When CoH(PF3)4 adsorbed on Co/Si-terminated CoSi(100) precovered with 2.6 PF3 per nm² (1.56 nm² cell) is calculated with r2SCAN+rVV10//rev-vdW-DF2 (remark: the same calculation in rev-vdW-DF2 missed its lab check on clean surfaces; the energy of spin polarization is rev-vdW-DF2's; the slab's lower magnetic state isn't used), the adsorption energy E_ads (negative = bound) is -1.03 eV and the change in E_ads with respect to the pristine surface (positive = less strongly bound) is -0.19 eV.
When a C atom (bonded to 2 F, and to 2 Si and 2 Ti of the surface) of intact adsorbed CF2 on bare C54-TiSi2(001) (coverage 0.64 per nm²) is calculated with PBEsol ΔSCF on r2SCAN+rVV10 geometries (remark: its lab check passed, but had no case like this; the thin slab distorts; the surface is metastable, as it has a lower form; at best metastable, as a reacted form is lower), the C 1s core-level binding energy (CLBE, Fermi-level reference, aligned to one measured peak) is 287.22 eV.
We ran DFT (r2SCAN) on an O vacancy plus added H and F near the interface between amorphous HfO2 and the amorphous SiO2 beneath it (1.2 Å into the amorphous HfO2 from interface 1) (remark: one site in one model; a nearby site is lower; a lower state of another sort isn't counted; a lower structure may be missing; not checked against measurements) and found that its binding energy (positive if bound) relative to free H and F atoms, charge +2 before and after is 8.37 eV, its binding energy of H and F relative to the free atoms (positive = bound), Fermi energy at the VBM of amorphous HfO2 is 8.37 eV and its binding energy of one H and one F atom with respect to free atoms, positive for bound, Fermi level at the middle of the amorphous HfO2 band gap is 8.37 eV.
We ran PBEsol on rescaled r2SCAN geometries on a freestanding 2.29 nm (100) film of zirconium nitride in Fm-3m, no. 225 (10 atomic layers) (remark: this method missed its lab check on elements' work functions) and found that its WF is 2.35 eV.
When N at an interstitial site adjacent to substitutional N on the C site in 4H-silicon carbide (on the quasi-cubic site of C, net spin 1 μB at charge +1 and 0 μB at charge 0, in a metastable form at charge 0) is calculated with hybrid DFT (HSE06) (remark: it has rearranged away from the named sites), the trap level Et − Ev (0/+) is 1.53 eV and the trap depth Ec − Et (0/+) is 1.62 eV.
When an O atom (neighbours Ga at 1.82 Å (which has 4 O), Ga at 1.84 Å (4 O), In at 2.25 Å (6 O)) in amorphous oxide with a metal composition of In:Ga:Zn = 2:3:1 (defect-free, quenched sample 3, 1 eV broadening, energy scale calibrated to ZnO's measured peak) is calculated with r2SCAN with half a core hole (remark: not checked against measurements; a learned potential made the glass), the O K-edge absorption cross section at the 1st of 3 peaks is 1.09 Mb, the O K-edge absorption cross section at the 2nd of 3 peaks is 1.08 Mb and the absolute height of the 3rd of 3 oxygen K-edge absorption peaks is 1.07 Mb.
We ran r2SCAN+rVV10 on the reaction Ge-Se + H2O → Ge-OH + H-Se of one molecule with one Ge-Se bond in a-GeSe (at one 2.43 Å bond picked for a low transition state, with the attacked Ge bonded to 2 Se and 2 Ge, and the leaving Se to 2 Ge at an angle of 94° to the bond) (remark: this method missed its lab check on reaction energies; a learned potential made the glass) and found that its ΔEr with respect to the isolated gas molecule and the empty glass host (exothermic if < 0) is 0.23 eV.
When an F atom (bonded to Mo, and to Hf of the surface; one of 3 alike) of intact adsorbed MoF6 on fluorine-terminated m-HfO2(001) with a bridging F density of 7.6 nm⁻² (coverage 0.95 per nm²) is calculated with r2SCAN ΔSCF on r2SCAN+rVV10 geometries (remark: not checked against measurements; one of several forms of this termination; the surface is metastable, as it has a lower form; partly dissociated, with a bond stretched by over 18%; at best metastable, as a reacted form is lower), the chemical shift ΔEb of the fluorine 1s binding energy relative to fluorine bonded to molybdenum in MoF6 vapour is -2.08 eV, the initial-state term of ΔEB(F 1s) relative to F attached to Mo in MoF6 gas is -0.99 eV and the F 1s BE shift due to final-state effects, referenced to F bound to Mo in MoF6 vapor is -1.09 eV.
We ran hybrid DFT (HSE06) on substitutional La on the Zr site in zircon-type ZrSiO4 (charge +1, spin 1, about C1 symmetry, nucleus: O with 1 Si at 1.60 Å, 1 Zr at 2.14 Å and 1 La at 2.44 Å, 2.43 Å from the atom with the most spin) (remark: the defect's images may have set the spin's place) and found that its Np↑ − Np↓ in the atom's PAW sphere is 0.074 electrons.
When Si-Si cleavage by HF2⁻(aq) in silicon modeled as the Si(OH)3-Si(OH)3 cluster (3 further explicit waters, etchant at 1 mol/L, associative path) is calculated with r2SCAN-D4/SMD//B3LYP-D4 (remark: this method missed its lab check), the Gibbs free energy barrier at 25 °C (largest rise from the reactants or any preceding minimum) is 78.0 kJ mol⁻¹ and the decadic logarithm of the Eyring–Polanyi rate per bond in s⁻¹ at 25 °C with etchant at 1 mol dm⁻³ is -0.9.
We ran rev-vdW-DF2//r2SCAN+rVV10 on the reaction O-H* + O-AlMe(OiPr)* → (O)2Al(OiPr)* + CH4 (later ligand exchange; following O-H* + AlMe2(OiPr) → O-AlMe(OiPr)* + CH4; the grafted Al is bonded to one O and one OH of the surface) on α-cristobalite SiO2(101) surface with 4.9 single silanol groups/nm² (1.63 nm² cell) (remark: r2SCAN+rVV10 missed its lab check on barriers) and found that its barrier height ΔE‡ is 0.82 eV and its E(TS) − E(adsorbed products) is 1.48 eV.
We ran rev-vdW-DF2 on atomic H adsorbed on Rh(111) precovered with 2.5 (MeCp) per nm² (1.57 nm² cell) and found that its Bader charge on the adsorbate (net) is -0.18 e, its adsorption-induced work function change is 0.01 eV and its highest harmonic wavenumber of the adsorbate is 1161 cm-1.
We ran BEEF-vdW on rev-vdW-DF2 geometries on an ordered monolayer of the carboxylic acid C12H24O3 (R-COOH → RCOO* + ½ H2, R = 11-hydroxyundecyl) on bare Ag(111) surface (5.56 molecules per nm², 2 per cell) (remark: this kind of calculation missed its lab check; such changes were mostly too negative) and found that its ΔΦ is 0.66 eV.
We ran DFT (r2SCAN) on interstitially incorporated Y in amorphous Zr41Si11N48 (relaxed from the largest voids, mean over sites) (remark: a learned potential made the glass) and found that its Bader charge of Y at the transition state of the easiest hop is 1.81 e, its Bader volume of Y at the transition state of the easiest hop is 14.7 Å³, its Y magnetic moment at the saddle point of the easiest hop is 0.1 μ_B and its shortest interatomic distance to Y at the saddle point of the minimum-barrier jump is 2.23 Å.
We ran r2SCAN with a full core hole on an O atom (neighbours In at 2.06 Å (which has 6 O), In at 2.08 Å (5 O), Zn at 2.09 Å (5 O), Zn at 2.20 Å (5 O)) in amorphous oxide with a metal composition of In:Ga:Zn = 2:1:2 (defect-free, quenched sample 5, 1 eV broadening, energy scale calibrated to ZnO's measured peak) (remark: not checked against measurements; a learned potential made the glass) and found that its O K-edge absorption cross section at the 1st of 3 peaks is 0.93 Mb, its O K-edge absorption cross section at the 2nd of 3 peaks is 0.68 Mb and its absolute height of the 3rd of 3 oxygen K-edge absorption peaks is 0.66 Mb.
We ran rev-vdW-DF2//r2SCAN+rVV10 on the etch step HCl(g) → Cl (on 1 Ti) + H (on 1 O), with the surface's Ti-F formed (HCl splitting its H-Cl bond, starting over Ti and O) on anatase TiO2(001) fluorinated with 4.7 terminal F nm⁻² (1.28 nm² cell) (remark: not checked against measurements; other bonds change too) and found that its energy change for the same dissociation on going from isolated reactants to the most stable product identified (whose bonding need not match the equation) is -0.54 eV.
We ran TASK on the Si-site vacancy in the interface region of SiO2 on a 4H-SiC(1-100) substrate (1.9 Å into the 4H-SiC from interface 1, at a site bonded to 4 C) (remark: one site in one model; a metastable level in HSE06; the same calculation in HSE06 missed its lab check) and found that its thermodynamic transition level ε(-1/-2) relative to the 4H-SiC valence band maximum is 2.02 eV.
When CH3C(CH2)CH3* → CH3C(CH)CH3* + H* on the Si-terminated Mo5Si3(110) surface is calculated with harmonic transition-state theory on r2SCAN+rVV10//rev-vdW-DF2 (remark: the same calculation in rev-vdW-DF2 missed its lab check on barriers), the log10 of the forward rate constant in s⁻¹ at 200 °C is 5.8, the log10 of the forward rate constant in s⁻¹ at 300 °C is 7.0, the log10 of the forward rate constant in s⁻¹ at 400 °C is 7.9, the log10 of the backward rate constant in site⁻¹ s⁻¹ at 300 °C and unit coverages is 7.8 and the log10 of the reactive uptake coefficient per gas-surface collision at T = 300 °C is 0.0.
We ran DFT-LDA on rock-salt MgO with 1 B for Mg and 1 Li for Mg in 16 formula units (lowest arrangement found, stress-free, space group Cm, pseudocubic axes a ≤ b ≤ c, single domain at 0 K and fixed strain) (remark: the same calculation in r2SCAN+rVV10 missed its lab check; r2SCAN+rVV10 misses the rise in permittivity seen in real (Be,Mg)O films) and found that its average static dielectric constant is 9.59, its static k-value in the a direction is 9.39, its b-axis static dielectric constant is 9.39 and its static permittivity parallel to the c axis is 9.99.
When ruthenium in P63/mmc, no. 194 (in biaxial tension in (11-20), equal strains in the plane, free along its normal) is calculated with DFT (r2SCAN) (remark: not checked against measurements; in r2SCAN an instability sets in before the peak), the ideal biaxial strength (first maximum of the true stress) is 47.6 GPa, the engineering strain at the ideal biaxial strength is 14 % and the σ_ideal/M_biaxial is 0.067.
We ran DFT (PBEsol) on the band of the antisymmetric Hf-O stretch of O bonded to two Al and Hf (mixed with the skeletal bend at Al bonded to six O; one mode per cell) at the reacting site before the step O-H* + (O)2HfCl2* → (O)3HfCl* + HCl (earlier: HfCl4 binds at O-H and loses Cl as HCl, then the grafted group loses Cl as HCl to another O-H) on hydroxylated α-Al2O3(0001) (15.3 bridging OH/nm²) (1.4 nm² cell) and found that its average length of the bonds undergoing the stretching vibration is 1.923 Å.
When the reaction In(SCH3)2* + F* + CH3SH(g) → In(SCH3)3* + HF(g) at a top In atom (originally bonded to 6 F) on InF3 (01-12) surface (1.17 nm² cell) is calculated with RPBE//r2SCAN+rVV10 (remark: not checked against measurements; a state may be metastable), the ligand uptake energy (negative = exothermic) is 0.74 eV.
When an O atom (neighbours Ga at 1.83 Å (which has 4 O), Ga at 1.93 Å (4 O), Ga at 1.97 Å (4 O); 2.11 Å from the defect) at an O vacancy (charge +2; the missing O was bonded to 2 Ga and 1 Zn; nearest metals Ga at 1.8 Å, Zn at 2.5 Å, Ga at 2.6 Å, Ga at 2.7 Å and Ga at 3.4 Å) in amorphous Ga-Zn oxide (Ga:Zn = 1:1) is calculated with HSE06 on r2SCAN geometries (remark: such values missed their lab check; a learned potential made the glass; includes a lasting rearrangement of the glass), the C_Q(¹⁷O) is 5.87 MHz and the electric field gradient asymmetry parameter is 0.21.
When non-polar orthorhombic (Pbcn) ZrO2 with S on 3.12% of the anion sites (stress-free, Zr32O62S2 cell) is calculated with DFT (r2SCAN) (remark: not checked against measurements), the min(apc, bpc, cpc) is 5.048 Å, the intermediate pseudocubic lattice parameter is 5.245 Å and the largest pseudocubic lattice parameter is 5.708 Å.
We ran HSE06 on r2SCAN geometries on an extra tungsten atom in a bond-switched, ordinary-density glassy SiO2 model (mean over cells' lowest sites) (remark: not checked against measurements; the glass is a bond-switching model) and found that its trap level Et − Ev (2+/3+) is 1.39 eV, its trap level Et − Ev (+/2+) is 3.11 eV and its trap level Et − Ev (0/+) is 4.07 eV.
We ran transition-state theory on r2SCAN+rVV10 on a single Si adatom supported on a MoSe2 monolayer sheet (remark: this method missed its lab check on barriers; the search for paths was incomplete; functionals disagree on its spin) and found that its surface-diffusion hop rate per path, lowest-barrier direction, 25 °C is 3.5e+08 s⁻¹, its surface-diffusion hop rate per path, lowest-barrier direction, 100 °C is 1.7e+09 s⁻¹, its surface-diffusion hop rate per path, lowest-barrier direction, 250 °C is 1e+10 s⁻¹ and its surface-diffusion hop rate per path, lowest-barrier direction, 400 °C is 2.9e+10 s⁻¹.
We ran LAK on r2SCAN geometries on an In atom (bonded to 6 O at 2.07 to 2.53 Å) in a-InGaO (In:Ga = 1:2) (defect-free, quenched sample 8) (remark: such values missed their lab check, which had only other elements; a learned potential made the glass; the sign means little, as η is near 1) and found that its quadrupole coupling constant C_Q of ¹¹⁵In is 307 MHz.
When B replacing one Si atom near the interface of the Si4O5N2/Si(001) stack after H addition (1.1 Å into the Si from interface 1) is calculated with DFT (r2SCAN) (remark: one site in one model; not checked against measurements), the energy change on passivation, with atoms exchanged with H2 molecules and the Fermi level at the centre of the silicon band gap (negative if energy is released) is -1.00 eV.
When monoclinic (P21/c) HfO2 with La on 6.25% of the cation sites and compensating vacancies on 1.56% of the O sites (clamped to the polar phase's (111) plane at +3% biaxial strain, in its own lowest orientation, one quasi-random Hf30La2O63 cell) is calculated with DFT (r2SCAN) (remark: not checked against measurements), the calculated band gap Eg (counting any defect levels) is 4.2 eV.
We ran B2GP-PLYP-D3(BJ)//ωB97X-D3(BJ) on the gas-phase ion-pair formation e⁻ + Ni(CO)2(NCMe) → Ni(CO)(NCMe)⁻ (rearranged) + CO⁺ + e⁻ (NCMe: acetonitrile) (remark: not checked against measurements; the double hybrid and the other functionals disagree; spin-contaminated) and found that its minimum energy thermochemically required for the reaction at 0 K is 16.73 eV.
We ran transition-state theory on PBEsol with r2SCAN+rVV10's prefactor on a single manganese atom on the (0001) face of zinc (remark: the same calculation in r2SCAN+rVV10 missed its lab check on barriers; functionals disagree on its spin; the prefactor is assumed, and may be tenfold off) and found that its Γex per path for adatom exchange with a surface atom at 25 °C is 1300 s⁻¹, its Γex per path for adatom exchange with a surface atom at 100 °C is 86000 s⁻¹, its Γex per path for adatom exchange with a surface atom at 250 °C is 1e+07 s⁻¹ and its Γex per path for adatom exchange with a surface atom at 400 °C is 1.5e+08 s⁻¹.
We ran DFT (r2SCAN) on a Ga atom (bonded to 4 O; 3.56 Å from the defect) at an O vacancy (charge 0; the missing O was bonded to 1 In and 2 Ga; nearest metals Ga at 1.3 Å, Ga at 1.8 Å, In at 2.4 Å, Ga at 3.3 Å and Ga at 3.6 Å) in a-InGaO (In:Ga = 1:5) (remark: such values missed their lab check; a learned potential made the glass) and found that its C_Q(⁷¹Ga) is -22.7 MHz and its electric field gradient asymmetry parameter is 0.63.